Calculated properties

Task: estimate the DFT (PBEsol) result for N at the Σ5 (001) twist grain boundary in fcc Rh (one solute atom per 0.72 nm²) (remark: the same calculation in r2SCAN missed its lab check).
Answer: segregation energy at the most stable site, relative to an interstitial site in bulk Rh (negative = favorable segregation) -0.85 eV

Task: estimate the r2SCAN meta-GGA result for N at the coincidence interface between Rh(111) and N-terminated TiN(111) (lowest-energy interstitial site, 1 solute per 1.00 nm², 16:13 surface-cell coincidence, twist 13.9°, TiN strain -0.4% and -0.4%) (remark: not checked against measurements; an idealized interface, with no sites tried inside the TiN).
Answer: energy change on moving the solute from an interstitial site in bulk Rh to the segregation site -0.13 eV